First-principles data

LDA gives V2Ru (P-3m1) a density of states within about 0.2 eV of the Fermi level of 0.585 states/eV per atom. r2SCAN+SOC gives Ga3In2Bi5 (I-4m2) a density of states within about 0.2 eV of the Fermi level of 0.121 states/eV per atom. GGA-PBEsol gives Hf2Zr2CN3 (Pmm2) a density of states within about 0.2 eV of the Fermi level of 0.301 states/eV per atom, a shear modulus (Hill average) of 176.6 GPa, a Young's modulus (Hill average) of 434.3 GPa, a Poisson's ratio (Hill average) of 0.230, a longitudinal speed of sound in a polycrystal of 6.950 km/s and a transverse speed of sound in a polycrystal of 4.117 km/s. BLYP gives Ag2InAuSn2 (P-4m2) a density of states within about 0.2 eV of the Fermi level of 0.447 states/eV per atom. WC predicts that Ti3N (Cmmm) (in the unit cell of Ti3O) has a density of states within about 0.2 eV of the Fermi level of 0.654 states/eV per atom and a mean Fermi velocity of 2.775 10⁵ m/s. HSE gives Mo2N (P63/mmc) a density of states within about 0.2 eV of the Fermi level of 0.522 states/eV per atom. HSE predicts that FeCu2Ga4 (I4/mmm) (biaxial ε∥ = -2%, (100) plane) has a density of states within about 0.2 eV of the Fermi level of 0.319 states/eV per atom, an energy relative to the unstrained cell of 9.074 meV/atom and a mean in-plane stress, positive in tension of -5.395 GPa. optB88-vdW gives Sc2S (P4/nmm) (biaxial ε∥ = +1.5%, (100) plane) a density of states within about 0.2 eV of the Fermi level of 0.839 states/eV per atom. HSE predicts that NiPdZn2As2 (P-4m2) (uniaxially strained by -0.75% along [100]) has a density of states within about 0.2 eV of the Fermi level of 0.217 states/eV per atom, an energy relative to the unstrained cell of 0.230 meV/atom and a uniaxial stress, positive in tension of -0.558 GPa. HSE predicts that Nb3W5 (Pmm2) has a density of states within about 0.2 eV of the Fermi level of 0.624 states/eV per atom. LDA gives Pt2Al (I4/mmm) a density of states within about 0.2 eV of the Fermi level of 0.362 states/eV per atom and a mean Fermi velocity of 8.538 10⁵ m/s. LDA gives Hf3Rh (Fm-3m) (in the unit cell of Nb3Rh) a density of states within about 0.2 eV of the Fermi level of 1.027 states/eV per atom and a mean Fermi velocity of 4.509 10⁵ m/s. LDA predicts that TaWNiCu (Pmmm) has a density of states within about 0.2 eV of the Fermi level of 0.770 states/eV per atom and a mean Fermi velocity of 3.866 10⁵ m/s. GGA-PBEsol predicts that ErFe2Si2 (I4/mmm) (biaxial ε∥ = +2%, (001) plane) (remark: doubtful) has a density of states within about 0.2 eV of the Fermi level of 2.145 states/eV per atom and an energy relative to the unstrained cell of -12.40 meV/atom. rVV10 predicts that ZrSSe (P-3m1) (in the unit cell of PtSSe) has a density of states within about 0.2 eV of the Fermi level of 0.148 states/eV per atom. r2SCAN+rVV10 gives Sb3Se2 (I4/mmm) a density of states within about 0.2 eV of the Fermi level of 0.505 states/eV per atom.